Simulation summary

| compound | system | theory | remark | result |
|---|---|---|---|---|
| (2×2)-O_hcp/Ru(0001) at θ_O = 0.25 | C atom (bonded to H, 2 C and Ru; one of 5 alike) of intact adsorbed (2,4-dimethylpentadienyl)(ethylcyclopentadienyl)ruthenium, coverage 0.99 × 10¹⁴ cm⁻² | RPBE ΔSCF on r2SCAN+rVV10 geometries | its lab check passed, but had no case like this | C 1s core-level binding energy (CLBE, Fermi-level reference, aligned to one measured peak) 285.07 eV |
| surface of dried amorphous SiO$_2$, with exposed Si atoms under strain and 1.4 free OH per square nanometre | C atom (in C4F6; bonded to F and 2 C, and to Si of the surface) of reacted hexafluorobutadiene (inserted into a surface Si-O bond), coverage 0.69 × 10¹⁴ cm⁻² | HSE06 ΔSCF on r2SCAN+rVV10 geometries | its lab check passed, but had no case like this; one small patch, and a learned potential made the glass; the surface is metastable, as it has a lower form; other products may be lower | E$_B$(C 1s) (adsorbate-free surface E$_{vac}$ = 0, calibrated to one experimental line) 293.53 eV |
| Si(100)-(2×1) with the dangling bond of every dimer atom saturated by one H | C atom (in C13H17HfO; bonded to 3 C and Hf; one of 2 alike) of the adsorbed product of the step Si-H* + Hf(MeCp)2Me(OMe) → Si-Hf(MeCp)2(OMe)* + CH4, coverage 0.85 × 10¹⁴ cm⁻² | HSE06 ΔSCF on r2SCAN+rVV10 geometries | its lab check passed, but had no case like this; the product may have lower forms | E$_B$(C 1s) (adsorbate-free surface E$_{vac}$ = 0, calibrated to one experimental line) 289.83 eV |
| bare m-HfO$_2$($\bar{1}$11) surface | C atom (in C4F5; bonded to 2 C) of reacted hexafluorobutadiene (split into C4F5 (on Hf and O) and F (on Hf)), coverage 0.76 × 10¹⁴ cm⁻² | HSE06 ΔSCF on r2SCAN+rVV10 geometries | its lab check passed, but had no case like this; other products may be lower | E$_B$(C 1s) (adsorbate-free surface E$_{vac}$ = 0, calibrated to one experimental line) 290.56 eV |
| bare Mo(110) slab | C atom (in C2H6N; bonded to 3 H and N; one of 2 alike) of reacted Ta(NMe2)5 (split into C8H24N4Ta (on Mo) and C2H6N (on Mo)), coverage 0.89 × 10¹⁴ cm⁻² | r2SCAN ΔSCF on r2SCAN+rVV10 geometries | its lab check passed, but had no case like this; other products may be lower | C 1s core-level binding energy (CLBE, Fermi-level reference, aligned to one measured peak) 285.43 eV |
| hydroxylated α-Al2O3(0001), with 15.3 bridging OH per nm² | C atom (in C7H9Ru; bonded to 3 C and Ru) of the adsorbed product of the step O-H* + Ru(EtCp)2 → O-Ru(EtCp)* + EtCpH, coverage 0.73 per nm² | r2SCAN ΔSCF on r2SCAN+rVV10 geometries | its lab check passed, but had no case like this; the product may have lower forms | E$_B$(C 1s) (adsorbate-free surface E$_{vac}$ = 0, calibrated to one experimental line) 288.86 eV |